1. magnesium lead zinc sulfide MgPbZnS<sub>3</sub> in P3m1: mBJ m<sub>h</sub>* (harmonic average over directions) 0.507 m_e
2. scandium nitride ScN in P6<sub>3</sub>/mmc, +1.5% biaxial strain in the (0001) plane: LDA (remark: doubtful: the gap is so narrow that the bands may be inverted) m<sub>h</sub>* (harmonic average over directions) 0.339 m_e
3. lithium silver chloride LiAgCl<sub>2</sub> in R-3m, -2% uniaxial strain along [0001]: r2SCAN+rVV10 m<sub>h</sub>* (harmonic average over directions) 1.038 m_e, E(ε) − E(0) 0.966 meV per atom, σ (uniaxial, tension positive) -0.764 GPa
4. KAu3S2 in C2/m, +1.5% uniaxial strain along [001]: PBE (remark: doubtful: it relaxed to a cell whose proportions differ from the given one's by over 8%) m<sub>h</sub>* (harmonic average over directions) 2.057 m_e, E(ε) − E(0) 0.179 meV per atom, σ (uniaxial, tension positive) 0.142 GPa
5. sodium gallium selenide NaGaSe<sub>2</sub> in I-42d: r2SCAN m<sub>h</sub>* (harmonic average over directions) 0.519 m_e
6. Cd3 Mg1 S2 Se2 in Cm, -2% biaxial strain in the (001) plane: PW91 m<sub>h</sub>* (harmonic average over directions) 0.295 m_e, E(ε) − E(0) 4.255 meV per atom, half-trace of the in-plane stress tensor (compression negative) -1.245 GPa
7. hafnium zirconium oxide HfZr<sub>2</sub>O<sub>6</sub> in C2, +2.4% uniaxial strain along [100], other dimensions held: PBEsol (remark: doubtful) m<sub>h</sub>* (harmonic average over directions) 2.123 m_e
8. cesium lithium indium chloride Cs<sub>2</sub>LiInCl<sub>6</sub> in P4/mmm: revPBE+D3(BJ) m<sub>h</sub>* (harmonic average over directions) 1.847 m_e
9. Au1 Cu3 O1 S1 in R3m: PBE+U+D3 (remark: doubtful: it relaxed to a cell whose proportions differ from the given one's by over 8%) m<sub>h</sub>* (harmonic average over directions) 0.501 m_e, G<sub>H</sub> 4.73 GPa, Young's modulus (Voigt–Reuss–Hill average) 13.92 GPa, elastic constant C<sub>11</sub> 116.6 GPa, elastic constant C<sub>12</sub> 108.1 GPa
10. YAl2GaN4 in Cmmm, +1.5% biaxial strain in the (010) plane: PBE (remark: doubtful) m<sub>h</sub>* (harmonic average over directions) 0.606 m_e
11. potassium copper antimonide K<sub>5</sub>CuSb<sub>2</sub> in R-3m: vdW-DF-cx (remark: doubtful) m<sub>h</sub>* (harmonic average over directions) 1.096 m_e
12. magnesium beryllium zinc sulfide Mg<sub>3</sub>Be<sub>3</sub>Zn<sub>2</sub>S<sub>8</sub> in C2/m, at 8 GPa: PBE m<sub>h</sub>* (harmonic average over directions) 0.558 m_e
13. scandium gallium nitride Sc<sub>2</sub>GaN<sub>3</sub> in Immm: PBE m<sub>h</sub>* (harmonic average over directions) 0.429 m_e
14. Bi1 Li2 O6 Sb1 in R3: RPBE (remark: doubtful) m<sub>h</sub>* (harmonic average over directions) 4.259 m_e
15. hafnium tin titanium oxide HfSnTi<sub>2</sub>O<sub>8</sub> in P2: PBEsol (remark: doubtful) m<sub>h</sub>* (harmonic average over directions) 2.621 m_e
16. La2YAlO6 in C2/m, on the lattice of La2ScAlO6: r2SCAN m<sub>h</sub>* (harmonic average over directions) 1.361 m_e